Calculated properties

Crystal & Space group & Case & Method & Remark & Result \\
\hline
SbAlO3 & #160 & - & PBEsol & - & hole mass (harmonic mean over directions) 1.192 m_e; median energy of the optical transitions 6.417 eV \\
Li2CaPH & #63 & - & r2SCAN+rVV10 & - & hole mass (harmonic mean over directions) 0.436 m_e \\
Zr3Pt4As4 & I-42m & - & PBEsol & - & hole mass (harmonic mean over directions) 0.250 m_e; shear modulus (Hill average) 42.51 GPa; Young's modulus (Hill average) 114.8 GPa; elastic constant C11 167.0 GPa; elastic constant C12 109.4 GPa \\
ordered SnS1.5Se0.5 & #156 & +3% biaxial strain in (0001), no Poisson relaxation & r2SCAN+rVV10 & doubtful & hole mass (harmonic mean over directions) 0.557 m_e \\
Ba2Sr2Se3Te & #139 & under 6 GPa & LDA & - & hole mass (harmonic mean over directions) 0.342 m_e \\
C6F6 & #14 & - & rev-vdW-DF2 & doubtful & hole mass (harmonic mean over directions) 3.969 m_e \\
HfSiC2 & #186 & - & WC & - & hole mass (harmonic mean over directions) 1.104 m_e \\
La2Zr2O7 & #227 & (001) in-plane biaxial strain of +2% & LDA & - & hole mass (harmonic mean over directions) 0.796 m_e \\